Simulation summary

glassy Te80Si12Se8 by r2SCAN+rVV10 (remark: a learned potential made the glass) → isochoric specific heat capacity from harmonic phonons at 100 K 0.173 J/(g K), isochoric specific heat capacity from harmonic phonons at 150 K 0.193 J/(g K), isochoric specific heat capacity from harmonic phonons at 200 K 0.204 J/(g K), isochoric specific heat capacity from harmonic phonons at 250 K 0.210 J/(g K), isochoric specific heat capacity from harmonic phonons at room temperature 0.213 J/(g K), isochoric specific heat capacity from harmonic phonons at 400 K 0.217 J/(g K)
amorphous Cu62Y38 by r2SCAN meta-GGA (remark: a learned potential made the glass) → isochoric specific heat capacity from harmonic phonons at 100 K 0.255 J/(g K), isochoric specific heat capacity from harmonic phonons at 150 K 0.297 J/(g K), isochoric specific heat capacity from harmonic phonons at 200 K 0.315 J/(g K), isochoric specific heat capacity from harmonic phonons at 250 K 0.323 J/(g K), isochoric specific heat capacity from harmonic phonons at room temperature 0.328 J/(g K), isochoric specific heat capacity from harmonic phonons at 400 K 0.334 J/(g K)
amorphous Cu67Co22P11 by r2SCAN meta-GGA (remark: a learned potential made the glass; the alloy has partly unmixed; some cells are partly ordered) → isochoric specific heat capacity from harmonic phonons at 100 K 0.252 J/(g K), isochoric specific heat capacity from harmonic phonons at 150 K 0.324 J/(g K), isochoric specific heat capacity from harmonic phonons at 200 K 0.361 J/(g K), isochoric specific heat capacity from harmonic phonons at 250 K 0.381 J/(g K), isochoric specific heat capacity from harmonic phonons at room temperature 0.393 J/(g K), isochoric specific heat capacity from harmonic phonons at 400 K 0.405 J/(g K)
amorphous Sb60As5Se35 by r2SCAN+rVV10 (remark: a learned potential made the glass) → isochoric specific heat capacity from harmonic phonons at 100 K 0.190 J/(g K), isochoric specific heat capacity from harmonic phonons at 150 K 0.214 J/(g K), isochoric specific heat capacity from harmonic phonons at 200 K 0.224 J/(g K), isochoric specific heat capacity from harmonic phonons at 250 K 0.229 J/(g K), isochoric specific heat capacity from harmonic phonons at room temperature 0.232 J/(g K), isochoric specific heat capacity from harmonic phonons at 400 K 0.235 J/(g K)
glassy ZrO2-doped HfO2 (18 mol% ZrO2) by r2SCAN+rVV10 (remark: a learned potential made the glass) → isochoric specific heat capacity from harmonic phonons at 500 K 0.343 J/(g K), isochoric specific heat capacity from harmonic phonons at 600 K 0.355 J/(g K)
amorphous Si87O7C6 at 2.470 g/cm³ by r2SCAN+rVV10 (remark: a learned potential made the glass) → isochoric specific heat capacity from harmonic phonons at 100 K 0.284 J/(g K), isochoric specific heat capacity from harmonic phonons at 150 K 0.448 J/(g K), isochoric specific heat capacity from harmonic phonons at 200 K 0.573 J/(g K), isochoric specific heat capacity from harmonic phonons at 250 K 0.662 J/(g K), isochoric specific heat capacity from harmonic phonons at room temperature 0.726 J/(g K), isochoric specific heat capacity from harmonic phonons at 400 K 0.806 J/(g K)
amorphous Co69Y24B7 by r2SCAN meta-GGA (remark: a learned potential made the glass) → isochoric specific heat capacity from harmonic phonons at 100 K 0.237 J/(g K), isochoric specific heat capacity from harmonic phonons at 150 K 0.303 J/(g K), isochoric specific heat capacity from harmonic phonons at 200 K 0.336 J/(g K), isochoric specific heat capacity from harmonic phonons at 250 K 0.355 J/(g K), isochoric specific heat capacity from harmonic phonons at room temperature 0.367 J/(g K), isochoric specific heat capacity from harmonic phonons at 400 K 0.379 J/(g K)
amorphous As5Te50Se45 by r2SCAN+rVV10 (remark: a learned potential made the glass) → isochoric specific heat capacity from harmonic phonons at 100 K 0.193 J/(g K), isochoric specific heat capacity from harmonic phonons at 150 K 0.216 J/(g K), isochoric specific heat capacity from harmonic phonons at 200 K 0.226 J/(g K), isochoric specific heat capacity from harmonic phonons at 250 K 0.232 J/(g K), isochoric specific heat capacity from harmonic phonons at room temperature 0.235 J/(g K), isochoric specific heat capacity from harmonic phonons at 400 K 0.238 J/(g K)